First-principles data

Compound	Theory	Remark	Result
OH on S's site in free-standing monolayer GeS (puckered)	rev-vdW-DF2	not checked against measurements	formation energy when neutral (from O2 gas, H2 gas and α-S) -0.69 eV
Mn adsorbed on free-standing single-layer 2H-WSe$_{2}$	rev-vdW-DF2	not checked against measurements	neutral-defect formation energy with μ_Mn from α-Mn 3.54 eV
As_Mo point defect in suspended monolayer 2H-MoS$_{2}$	rev-vdW-DF2	not checked against measurements	formation energy when neutral (from solid As and bcc Mo) 5.53 eV
freestanding WSi$_{2}$N$_{4}$ monolayer with one inner N atom replaced by C	rev-vdW-DF2	depends on the cell's size; not checked against measurements	formation energy when neutral (from graphite and N2 gas) 2.86 eV
Re substituting for Mo next to O substituting for Te in free-standing single-layer 2H-MoTe$_{2}$	HSE06	a hybrid suits the metal reservoir poorly; not checked against measurements	formation energy when neutral (from hcp Re, O2 gas, bcc Mo and solid Te) 0.00 eV
an adatom of In on free-standing monolayer 1T-HfSe2	r2SCAN+rVV10	depends on the cell's size; not checked against measurements	E$_{form}$ of the neutral state, In-rich limit (μ_In = bulk In) 0.43 eV
F on S's site in free-standing monolayer WS2 (2H) under 4% biaxial tension	r2SCAN+rVV10	not checked against measurements	E$_{form}$ (neutral) relative to the isolated F$_{2}$ molecule and α-S -0.16 eV
La_Mo point defect in suspended monolayer 2H-MoSe$_{2}$	rev-vdW-DF2	a lower bound, as the guest's own compounds aren't counted; not checked against measurements	formation energy when neutral (Mo-rich, with La from double-hcp La) 1.48 eV; formation energy when neutral (Se-rich, with La from double-hcp La) -0.37 eV
Ni on S's site in free-standing monolayer 1T-SnS2	HSE06	the same atoms are lower as another defect; a hybrid suits the metal reservoir poorly; not checked against measurements	neutral defect formation energy, μ_Ni from fcc Ni, μ_S from α-S 2.51 eV
Cl on N's site beside Cl on N's site in free-standing monolayer h-BN	r2SCAN+rVV10	a lower bound, as the guest's own compounds aren't counted; not checked against measurements	formation energy at q = 0 under boron-rich conditions with Cl$_{2}$ gas as the chlorine source 2.32 eV; formation energy at q = 0 under nitrogen-rich conditions with Cl$_{2}$ gas as the chlorine source 7.70 eV
vanadium on In's site in free-standing monolayer InSe	r2SCAN+rVV10	not checked against measurements	neutral defect formation energy, μ_V from bcc V, μ_In from solid In 0.79 eV
boron interstitial embedded in the layer of an unsupported 1T-PtSe$_{2}$ monolayer	r2SCAN+rVV10	not checked against measurements	neutral-defect formation energy with μ_B from α-B 1.24 eV
molybdenum ad-atom on a free-standing MoSi$_{2}$N$_{4}$ sheet one layer thick	HSE06	not checked against measurements	uncharged-defect formation energy (μ_Mo from bulk bcc Mo) 5.26 eV
substitutional P on the O site in freestanding BiOCl monolayer	HSE06	not checked against measurements	formation energy when neutral (from black P and O2 gas) 5.70 eV